Simulation summary

interstitial H near the interface of amorphous HfO2 on amorphous In3GaZn2O8, 3.6 Å into the amorphous In3GaZn2O8 from interface 2, bonded to 1 O at charge +1, bonded to 1 In at charge -1, Fermi level at the VBM of amorphous In3GaZn2O8, against H2 molecules | HSE06 (remark: one site in one model; not checked against measurements) | formation energy (q = +1): -2.78 eV | formation energy (q = -1): 3.99 eV
beta-Ga2O3, N_i, charge 0, spin 1/2, about C1 symmetry, nucleus: Ga with 1 N at 1.94 Å and 5 O at 1.95 to 2.15 Å, 1.94 Å from the atom with the most spin | PBEsol on HSE06 geometries | ⁶⁹Ga quadrupolar coupling constant CQ: -25.3 MHz | Voronoi atomic spin population ρ: 0.000 electrons